- AgLaS₃Sr (space group P2₁/m): r²SCAN+rVV10 average electron effective mass 0.77 m₀
- ordered W₀.₅Mo₀.₅Se₂ (space group P-6m2): r²SCAN+rVV10 average electron effective mass 0.60 m₀
- Cs₃Np₂Se₆U (space group C2/m): r²SCAN+rVV10 average electron effective mass 0.35 m₀
- AgCo₂F₆ (space group P-1): r²SCAN+U average electron effective mass 4.30 m₀
- KW2O5(AsO4) (space group P212121): DFT (r2SCAN) average electron effective mass 1.80 m₀
- ZnNi2WO6 (space group R3): r²SCAN+U average electron effective mass 4.80 m₀
- NiO₁₀Se₂V₂ (space group P-1): r²SCAN+U average electron effective mass 5.30 m₀
- F₅NiSb (space group P-1): r²SCAN+U average electron effective mass 3.90 m₀
- BaP₃Pt₂ (space group P2₁/c): DFT (r2SCAN) average electron effective mass 0.69 m₀
- ammonium fluorotitanate (space group P-3m1): r²SCAN+rVV10 average electron effective mass 30.00 m₀
- niobium oxynitride (space group Fdd2): DFT (r2SCAN) average electron effective mass 0.72 m₀
- GaN₃Sr₃ (space group P6₃/m): DFT (r2SCAN) average electron effective mass 0.24 m₀
- AlCs₅H₈ (space group I-4): r²SCAN+rVV10 average electron effective mass 1.70 m₀
- Bi₂GaK₂Li (space group Ibam): r²SCAN+rVV10 average electron effective mass 0.77 m₀
- N₄Na₂NpU (space group P2/m): DFT (r2SCAN) average electron effective mass 2.10 m₀
- Cu₄Te₄Zr (space group I-42m): r²SCAN+rVV10 average electron effective mass 0.82 m₀
- F₆Hg₂OZn₂ (space group Fd-3m): DFT (r2SCAN) average electron effective mass 0.38 m₀
- C12H11BrO4S (space group P-1): r²SCAN+rVV10 average electron effective mass 3.60 m₀
- CsCuSe4 (space group P212121): r²SCAN+rVV10 average electron effective mass 0.84 m₀
- AlCaF₆Fr (space group Imma): DFT (r2SCAN) average electron effective mass 0.48 m₀
- Cl₃ITa (space group Immm): r²SCAN+rVV10 average electron effective mass 3.00 m₀
- Ba₃MgO₉W₂ (space group C2): r²SCAN+U average electron effective mass 1.50 m₀
- Cs₂HSbSn (space group P2₁/m): r²SCAN+rVV10 average electron effective mass 0.25 m₀
- AcAs (space group Fm-3m): r²SCAN+rVV10 average electron effective mass 0.18 m₀